- amorphous Si73Al22Mg5 oxide: r2SCAN+rVV10 (remark: a learned potential made the glass) gravimetric density 2.359 g/cm^3, Young's modulus 73.8 GPa, mean cation coordination number 4.06, bond length averaged over all bonds 1.677 Å, formation energy relative to the pure elements -2.99 eV atom⁻¹
- amorphous Ge46Se38Te16: r2SCAN with HSE06's shift (remark: a learned potential made the glass; this method failed a lab check: Tauc gap, between like materials) computed optical band gap Eg from the Tauc plot 0.672 eV
- amorphous Si64Ge36 oxide: r2SCAN with HSE06's shift (remark: a learned potential made the glass) computed optical band gap Eg from the Tauc plot 5.83 eV, refractive index n at λ = 633 nm 1.523
- amorphous Si92B8 oxynitride with 60% N: DFT-r2SCAN (remark: a learned potential made the glass) dielectric constant κ (static) 6.67
- amorphous Si₀.₆₂Ca₀.₃₈O₁.₂₂N₀.₂₇: r2SCAN with HSE06's shift (remark: a learned potential made the glass) computed optical band gap Eg from the Tauc plot 5.72 eV, refractive index n at λ = 633 nm 1.691
- amorphous SiO₂–B₂O₃ (82.4 mol% SiO₂, 17.6 mol% B₂O₃): DFT-r2SCAN (remark: a learned potential made the glass) dielectric constant κ (static) 3.66
- amorphous Hf₀.₉₁Sc₀.₀₉O₀.₇₈N₀.₇₈: DFT-r2SCAN (remark: a learned potential made the glass) dielectric constant κ (static) 24.0
- amorphous ZrO₂-SiO₂ (molar ratio 73:27): r2SCAN+rVV10 (remark: a learned potential made the glass) gravimetric density 4.687 g/cm^3, Young's modulus 124 GPa, mean cation coordination number 5.80, bond length averaged over all bonds 2.040 Å, formation energy relative to the pure elements -3.45 eV atom⁻¹
- amorphous SiO₂–MgO–TiO₂ (61 mol% SiO₂, 32 mol% MgO, 7 mol% TiO₂): r2SCAN with HSE06's shift (remark: a learned potential made the glass) computed optical band gap Eg from the Tauc plot 4.95 eV, refractive index n at λ = 633 nm 1.589
- amorphous Te₃₇Ge₃₆Si₂₇: DFT-r2SCAN (remark: a learned potential made the glass) dielectric constant κ (static) 20.1
- amorphous C₆₁H₁₉Si₂₀ (mass density 2.383 g cm⁻³): r2SCAN+rVV10 (remark: a learned potential made the glass) Young's modulus 211 GPa, average CN 3.57, bond length averaged over all bonds 1.727 Å, formation energy relative to the pure elements 0.347 eV atom⁻¹, calculated pressure 2.5 GPa
- amorphous Se₆₃S₃₂Ge₅: r2SCAN with HSE06's shift (remark: a learned potential made the glass) refractive index n at λ = 1550 nm 2.415
- amorphous SiO₂–TiO₂–Al₂O₃–TeO₂ (25.6 mol% SiO₂, 13.3 mol% TiO₂, 2.6 mol% Al₂O₃, 58.5 mol% TeO₂): DFT-r2SCAN (remark: a learned potential made the glass) dielectric constant κ (static) 13.9
- amorphous GeO₂–Ta₂O₅ (77.3 mol% GeO₂, 22.7 mol% Ta₂O₅): r2SCAN+rVV10 (remark: a learned potential made the glass) gravimetric density 5.234 g/cm^3, Young's modulus 64.0 GPa, mean cation coordination number 4.61, bond length averaged over all bonds 1.837 Å, formation energy relative to the pure elements -2.24 eV atom⁻¹
- amorphous Si81La14Al5 oxynitride with 56% N: r2SCAN+rVV10 (remark: a learned potential made the glass) gravimetric density 3.502 g/cm^3, Young's modulus 148 GPa, mean cation coordination number 4.43, bond length averaged over all bonds 1.905 Å, formation energy relative to the pure elements -1.97 eV atom⁻¹
- amorphous Ti56Ta34Te10 oxide: DFT-r2SCAN (remark: a learned potential made the glass) dielectric constant κ (static) 23.5
- amorphous Sb₄₀Ge₂₈Te₁₇S₁₅: r2SCAN with HSE06's shift (remark: a learned potential made the glass; this method failed a lab check: Tauc gap, between like materials) computed optical band gap Eg from the Tauc plot 0.345 eV
- amorphous Te₄₇Sb₄₀Ge₁₃: r2SCAN with HSE06's shift (remark: a learned potential made the glass; this method failed a lab check: Tauc gap, between like materials) computed optical band gap Eg from the Tauc plot 0.426 eV
- amorphous Ge₄₀S₃₇Se₂₃: DFT-r2SCAN (remark: a learned potential made the glass) dielectric constant κ (static) 12.5
- amorphous Se₃₅Te₃₃Ge₃₂: r2SCAN with HSE06's shift (remark: a learned potential made the glass) refractive index n at λ = 1550 nm 3.187
- amorphous In₂O₃-SnO₂-Ga₂O₃ (38.7 mol% SnO₂ and 8.9 mol% Ga₂O₃, balance In₂O₃): DFT-r2SCAN (remark: a learned potential made the glass) dielectric constant κ (static) 15.4
- amorphous SiO₂–MgO (70 mol% SiO₂, 30 mol% MgO): DFT-HSE06 (remark: a learned potential made the glass) computed gap with tail states 5.50 eV
- amorphous C₉₃H₇ (mass density 3.345 g cm⁻³): r2SCAN+rVV10 (remark: a learned potential made the glass) Young's modulus 888 GPa, average CN 3.89, bond length averaged over all bonds 1.519 Å, formation energy relative to the pure elements 0.588 eV atom⁻¹, calculated pressure 25 GPa
- amorphous Si65Ba35 oxynitride with 55% N: DFT-r2SCAN (remark: a learned potential made the glass) dielectric constant κ (static) 11.7
- amorphous Y₂O₃–ZrO₂–Nb₂O₅–TiO₂ (42.3 mol% Y₂O₃, 27.7 mol% ZrO₂, 11.5 mol% Nb₂O₅, 18.5 mol% TiO₂): r2SCAN+rVV10 (remark: a learned potential made the glass) gravimetric density 5.161 g/cm^3, Young's modulus 109 GPa, mean cation coordination number 6.41, bond length averaged over all bonds 2.194 Å, formation energy relative to the pure elements -3.62 eV atom⁻¹
- amorphous Al₂O₃-SiO₂-Lu₂O₃ (molar ratio 69.9:23:7.1): DFT-r2SCAN (remark: a learned potential made the glass) dielectric constant κ (static) 8.72
- amorphous Te₅₅Ge₂₅Sb₂₀: r2SCAN+rVV10 (remark: a learned potential made the glass) gravimetric density 5.634 g/cm^3, Young's modulus 23.3 GPa, average CN 2.83, bond length averaged over all bonds 2.781 Å, formation energy relative to the pure elements 0.0362 eV atom⁻¹
- amorphous Te₄₉Se₃₀Si₂₁: r2SCAN with HSE06's shift (remark: a learned potential made the glass) refractive index n at λ = 1550 nm 3.136
- amorphous SiO₂–Al₂O₃–B₂O₃–La₂O₃ (76.5 mol% SiO₂, 14.2 mol% Al₂O₃, 5.6 mol% B₂O₃, 3.7 mol% La₂O₃): r2SCAN with HSE06's shift (remark: a learned potential made the glass) refractive index n at λ = 633 nm 1.542
- amorphous Al₂O₃–SnO₂–In₂O₃–Ga₂O₃ (25.8 mol% Al₂O₃, 48.5 mol% SnO₂, 15.2 mol% In₂O₃, 10.6 mol% Ga₂O₃): DFT-r2SCAN (remark: a learned potential made the glass) dielectric constant κ (static) 11.7
- amorphous HfO₂–Al₂O₃–TiO₂ (58.6 mol% HfO₂, 14.9 mol% Al₂O₃, 26.4 mol% TiO₂): r2SCAN+rVV10 (remark: a learned potential made the glass) gravimetric density 6.795 g/cm^3, Young's modulus 136 GPa, mean cation coordination number 5.71, bond length averaged over all bonds 2.007 Å, formation energy relative to the pure elements -3.50 eV atom⁻¹
- amorphous Ta₂O₅–ZrO₂–TiO₂ (29 mol% Ta₂O₅, 46.5 mol% ZrO₂, 24.5 mol% TiO₂): r2SCAN+rVV10 (remark: a learned potential made the glass) gravimetric density 6.421 g/cm^3, Young's modulus 111 GPa, mean cation coordination number 6.09, bond length averaged over all bonds 2.034 Å, formation energy relative to the pure elements -3.29 eV atom⁻¹